First-principles data

Q: What does r2SCAN meta-GGA give for B at an interstitial site in orthorhombic Ni2Si (Pnma, no. 62) (additional low-energy B_i geometry, neighbors Ni ×6 and Si ×3, nearest perfect-crystal Si site 1.30 Å away)?
A: The vibrational energy ħω of B in the fixed host (lowest of three modes) is 46 meV, the vibrational energy ħω of B in the fixed host (middle of three modes) is 71 meV and the vibrational energy ħω of B in the fixed host (highest of three modes) is 90 meV.

Q: What does r2SCAN meta-GGA give for B_i migration in orthorhombic TiSi2 (Cmcm, no. 63) (on the way B takes a site of Si and pushes that atom out, at the highest saddle for diffusion along [001], B next to 2 Ti and 4 Si)?
A: The vibrational energy ħω of B in the fixed host (lower of two modes across the path) is 76 meV and the vibrational energy ħω of B in the fixed host (higher of two modes across the path) is 109 meV.

Task: estimate the r2SCAN meta-GGA result for B_i migration in tetragonal Nb4N3 (I4/mmm, no. 139) (on the way B takes a site of N and pushes that atom out, at the highest saddle for diffusion within the (001) plane, B next to 6 Nb, host N displaced off the lattice sites).
Answer: vibrational energy ħω of B in the fixed host (lower of two modes across the path) 62 meV and vibrational energy ħω of B in the fixed host (higher of two modes across the path) 119 meV

Q: What does r2SCAN meta-GGA give for B trapped at a vacancy of N in Ta4N5 (I4/m) (the lowest of the inequivalent N sites, B next to 5 Ta)?
A: The vibrational energy ħω of B in the fixed host (lowest of three modes) is 59 meV, the vibrational energy ħω of B in the fixed host (middle of three modes) is 101 meV and the vibrational energy ħω of B in the fixed host (highest of three modes) is 107 meV.

Task: estimate the r2SCAN meta-GGA result for B migration by the interstitial mechanism in AuAl2 (Fm-3m) (at rest B takes a site of Au and pushes that atom out, at the highest saddle for diffusion in three dimensions, B next to 6 Al and 2 Au).
Answer: vibrational energy ħω of B in the fixed host (lower of two modes across the path) 36 meV and vibrational energy ħω of B in the fixed host (higher of two modes across the path) 47 meV